First-principles data

DFT-r2SCAN gives Co substituting for Ni in PdNi [R-3m] (25% Co) a density of states within about 0.4 eV of the Fermi level of 1.136 states/eV per atom, a spin polarisation near the Fermi level of -74.69 %, a net spin moment of the cell of 5.51 μB and a largest spin moment on one atom of 2.263 μB. DFT (LDA) gives SnSSe [P3m1, no. 156] a mean electron mass of 0.28 m_e.